PBEsol+D3(BJ) run on CsH2I (Pmmn) finished: lowest optical phonon at the zone centre (negative if imaginary) = -196.9 cm⁻¹, mean electronic relative permittivity = 3.123, onset of strong absorption (10 per μm) = 4.646 eV, reflectance at 589 nm = 10.08 %, refractive index at 589 nm = 1.930, extinction coefficient at 589 nm = 0.000
PET-OMat-S (machine-learned potential) run on ZrTa2Al4 intermetallic (I4/mmm, #139) finished: lowest optical phonon at the zone centre (negative if imaginary) = 113.6 cm⁻¹
PBEsol run on Ba4Zn2In intermetallic (R-3m, #166) finished: lowest optical phonon at the zone centre (negative if imaginary) = 43.16 cm⁻¹
PBEsol run on In2PAs (P4/mmm, #123) finished: lowest optical phonon at the zone centre (negative if imaginary) = 35.25 cm⁻¹
EAM (force field) run on Fe2Pd3Au intermetallic (P4/mmm, #123) finished: lowest optical phonon at the zone centre (negative if imaginary) = 65.61 cm⁻¹
MACE-MPA-0 (machine-learned potential) run on scandium chromium carbide Sc2CrC2 (C2/m, #12) finished: lowest optical phonon at the zone centre (negative if imaginary) = 116.3 cm⁻¹
MACE-MPA-0 (machine-learned potential) run on HfZrMoZn intermetallic (P4mm, #99) finished: lowest optical phonon at the zone centre (negative if imaginary) = 76.92 cm⁻¹
PBEsol run on calcium gold germanide Ca5Au4Ge (P4/mmm, #123) finished: lowest optical phonon at the zone centre (negative if imaginary) = 34.90 cm⁻¹
PBEsol run on TaNb6Ru7 (C2/m) finished: lowest optical phonon at the zone centre (negative if imaginary) = 68.58 cm⁻¹
PBEsol run on Sn5HgSe6 (C2/m) finished: lowest optical phonon at the zone centre (negative if imaginary) = 33.79 cm⁻¹
PBEsol run on vanadium selenide V2Se3 (P21/m, #11) finished: lowest optical phonon at the zone centre (negative if imaginary) = 99.95 cm⁻¹
SevenNet-0 (machine-learned potential) run on hafnium tantalum gallium carbide HfTaGaC (P-3m1, #164) finished: lowest optical phonon at the zone centre (negative if imaginary) = 38.98 cm⁻¹
PBEsol run on MnFe2CoNi2 intermetallic (P4mm, #99) finished: lowest optical phonon at the zone centre (negative if imaginary) = 116.7 cm⁻¹
PBEsol run on strontium calcium telluride SrCa2Te3 (P-3m1, #164) finished: lowest optical phonon at the zone centre (negative if imaginary) = 68.92 cm⁻¹
PET-OMat-S (machine-learned potential) run on Zn2SeTe (I-42d) finished: lowest optical phonon at the zone centre (negative if imaginary) = 58.37 cm⁻¹
PBEsol run on CaCoNi2Ga4 intermetallic (R-3m, #166) finished: lowest optical phonon at the zone centre (negative if imaginary) = 89.11 cm⁻¹